Relaxed structures from a DFT study of these cases:
- cleavage on the (100) plane of Cu3Pd (Pm-3m); L12 structure
- the (100) surface of Cu3Pd (Pm-3m); L12 structure, cut between atomic planes 1.84 Å apart, with Cu outermost on one side and Cu and Pd on the other

They can include metastable forms, forms that only their symmetry keeps from distorting, and reference structures, such as a clean host or a free molecule. Many lattices were held, and may come from another functional. Learned potentials proposed many of the starting structures, and made any amorphous part.

The crystal (Cu3Pd), relaxed in r2SCAN with the lattice free:
{"group": "Pm-3m", "cell": {"a": 3.671}, "sites": [["Cu", "3c", 0, 0.5, 0.5], ["Pd", "1a", 0, 0, 0]]}

A slab (15 Cu and 5 Pd atoms), relaxed in r2SCAN with the first 4 atoms held:
20
Lattice="3.6713 0 0 0 3.6713 0 0 0 29" pbc="T T F"
Pd 0 0 13.593
Cu 1.835 1.835 13.593
Cu 1.835 0 15.428
Cu 0 1.835 15.428
Pd 0.003 3.668 6.223
Cu 1.839 1.832 6.365
Cu 0.002 1.833 8.067
Cu 1.838 3.668 8.067
Cu 1.837 1.833 9.916
Pd 0.001 3.669 9.917
Cu 1.836 0 11.752
Cu 3.67 1.834 11.752
Pd 3.671 0 17.271
Cu 1.835 1.836 17.266
Cu 1.834 0.002 19.106
Cu 3.669 1.837 19.106
Pd 3.67 0.001 20.958
Cu 1.833 1.837 20.955
Cu 1.833 0 22.737
Cu 3.671 1.837 22.737

The crystal (Cu3Pd), relaxed in PBEsol with the lattice free:
{"group": "Pm-3m", "cell": {"a": 3.654}, "sites": [["Cu", "3c", 0, 0.5, 0.5], ["Pd", "1a", 0, 0, 0]]}

The crystal (Cu3Pd), relaxed in RPBE with the lattice free:
{"group": "Pm-3m", "cell": {"a": 3.761}, "sites": [["Cu", "3c", 0, 0.5, 0.5], ["Pd", "1a", 0, 0, 0]]}
